First-principles data

crystal	symmetry	case	theory	remark	result
BN	F-43m	W on B's site, charge +1, 2 unpaired electrons, no free-carrier scattering, 1e20 defects/cm³	PBEsol (partly with r²SCAN force constants) + T-matrix and Boltzmann transport	the same calculation in r2SCAN missed its lab check on dopants that give free carriers; the defect's scattering is probably a little low; leaves out scattering by the defect's spin or reorientation; from a small supercell, whose images affect the defect strongly	lattice thermal conductivity at 300 K (with only the defect's force-constant change) 355 W/(m K)
4H-SiC	P63mc	La on C's site, 4H polytype, hexagonal (h) C site, charge -1, La relaxed off the site, no free-carrier scattering, 1e20 defects/cm³, averaged over directions	HSE06 (partly with r²SCAN force constants) + T-matrix and Boltzmann transport	the same calculation in r2SCAN missed its lab check on dopants that give free carriers; the defect's scattering is probably a little low; from a small supercell, whose images affect the defect strongly	lattice thermal conductivity at 300 K (with only the defect's force-constant change) 203 W/(m K)
diamond cubic Si	Fd-3m	Au on Si's site, charge +1, no free-carrier scattering, 1e20 defects/cm³	PBEsol (partly with r²SCAN force constants) + T-matrix and Boltzmann transport	the same calculation in r2SCAN missed its lab check on dopants that give free carriers; rough, as its electronic state depends on the k-points; the force constants are rough; sensitive to a small gap between the defect's levels	lattice thermal conductivity at 300 K (with only the defect's mass change) 50.5 W/(m K); lattice thermal conductivity at 300 K (with only the defect's force-constant change) 35.3 W/(m K)
monoclinic hafnium dioxide	P2₁/c	B-on-Hf substitution, charge -1, B relaxed off the site, like an interstitial beside a vacancy, no free-carrier scattering, 1e20 defects/cm³, axes a < b < c	PBEsol (partly with r²SCAN force constants) + T-matrix and Boltzmann transport	the same calculation in r2SCAN missed its lab check on dopants that give free carriers; the defect's scattering is probably a little low; the host's anharmonic force constants fit less well than usual	lattice thermal conductivity at 300 K (along a) 9.78 W/(m K); lattice thermal conductivity at 300 K (along b) 11.0 W/(m K); lattice thermal conductivity at 300 K (perpendicular to a and b) 8.60 W/(m K)